Simulation summary

Q: What does DFT (LDA) give for a perovskite SrTiO3/CaTiO3 (110) superlattice (1 cation planes alternating with 1, at zero stress, P42mc space group, pseudo-cubic axes ordered a ≤ b) (remark: the same calculation in PBEsol on the r2SCAN+rVV10 structure missed its lab check)?
A: The electronic dielectric constant along a is 6.15, the ε_∞ (E ∥ b) is 6.15 and the ε_∞ along c is 5.77.

Task: estimate the PBEsol on r2SCAN+rVV10 geometries result for rocksalt-structured MgO (I4/mmm phase, (001) film, biaxial strain of +2%, a ≤ b in pseudocubic notation) (remark: this method missed its lab check).
Answer: electronic dielectric constant along a 3.21, ε_∞ (E ∥ b) 3.21 and ε_∞ along c 3.14

Task: estimate the DFT (LDA) result for rutile TiO2 codoped with 2 Sc_Ti and 2 F_O per 8 f.u. (lowest-energy configuration found, relaxed to zero stress, space group P1, parent rutile axes with a ≤ b) (remark: the same calculation in PBEsol on the r2SCAN+rVV10 structure missed its lab check).
Answer: electronic dielectric constant along a 5.88, ε_∞ (E ∥ b) 5.87 and ε_∞ along c 6.70

Q: What does PBEsol on r2SCAN+rVV10 geometries give for Ruddlesden-Popper Sr3Ti2O7 with 1 Al and 1 Nb substituting for Ti per 2 formula units (lowest arrangement found, stress-free, space group Amm2, the ideal Ruddlesden-Popper cell's axes a ≤ b) (remark: this method missed its lab check)?
A: The electronic dielectric constant along a is 5.01, the ε_∞ (E ∥ b) is 5.01 and the ε_∞ along c is 4.77.

Task: estimate the DFT-PBEsol result for rutile TiO2 with 2 Y for Ti and 1 O vacancy in 8 formula units (lowest arrangement found, (110) film at -2% biaxial strain, space group Cm, the ideal rutile cell's axes a ≤ b) (remark: the same calculation in PBEsol on the r2SCAN+rVV10 structure missed its lab check; for one orientation of the dopants; its symmetry isn't settled).
Answer: electronic dielectric constant along a 5.17, ε_∞ (E ∥ b) 5.19 and ε_∞ along c 5.80

Q: What does PBEsol on r2SCAN+rVV10 geometries give for the perovskite phase of SrHfO3 ((110) film, biaxial ε_∥ = +2%, SG Pnma, pc axes a ≤ b) (remark: this method missed its lab check)?
A: The electronic dielectric constant along a is 4.44, the ε_∞ (E ∥ b) is 4.44 and the ε_∞ along c is 4.44.

Task: estimate the DFT-PBEsol result for rutile-structured TiO2 ((100) film at +0.5% biaxial strain, space group C2, the ideal rutile cell's axes) (remark: the same calculation in PBEsol on the r2SCAN+rVV10 structure missed its lab check; its symmetry isn't settled).
Answer: electronic dielectric constant along a 7.24, ε_∞ (E ∥ b) 7.32 and ε_∞ along c 8.79

Task: estimate the DFT (LDA) result for perovskite-phase BaZrO3 with Ca occupying 1 of the Ba sites in 8 formula units (stress-free, space group Pm, pseudocubic axes a ≤ b ≤ c) (remark: the same calculation in PBEsol on the r2SCAN+rVV10 structure missed its lab check).
Answer: electronic dielectric constant along a 4.87, ε_∞ (E ∥ b) 4.85 and ε_∞ along c 4.94

Task: estimate the PBEsol on r2SCAN+rVV10 geometries result for scandium-doped TiO2 anatase (2 Sc in place of titanium and 1 vacant oxygen site in 24 formula units) (stress-free orthorhombic cell (Pmm2), most stable ordering examined, axes of the anatase prototype with a ≤ b) (remark: this method missed its lab check).
Answer: electronic dielectric constant along a 6.52, ε_∞ (E ∥ b) 6.28 and ε_∞ along c 5.94

Task: estimate the DFT (LDA) result for a SrTiO3-based perovskite alloy with 1 Y on the Sr sublattice and 1 Al on the Ti sublattice per 8 formula units (P1, one SQS, σ_ij = 0, pseudocubic frame with a ≤ b ≤ c) (remark: the same calculation in PBEsol on the r2SCAN+rVV10 structure missed its lab check).
Answer: electronic dielectric constant along a 5.94, ε_∞ (E ∥ b) 5.98 and ε_∞ along c 5.84

Task: estimate the DFT-PBEsol result for perovskite-phase SrTiO3 with Ba occupying 1 of the Sr sites in 4 formula units ((111) film at +2% biaxial strain, space group Pm, pseudocubic axes a ≤ b ≤ c) (remark: the same calculation in PBEsol on the r2SCAN+rVV10 structure missed its lab check; for one orientation of the dopants).
Answer: electronic dielectric constant along a 5.80, ε_∞ (E ∥ b) 5.83 and ε_∞ along c 5.83

Q: What does DFT-PBEsol give for RP-phase Ba3Hf2O7 (epitaxial (001) film at 0% misfit strain, I4/mmm symmetry, axes referred to the undistorted Ruddlesden-Popper cell, a ≤ b) (remark: the same calculation in PBEsol on the r2SCAN+rVV10 structure missed its lab check)?
A: The electronic dielectric constant along a is 4.52, the ε_∞ (E ∥ b) is 4.52 and the ε_∞ along c is 4.58.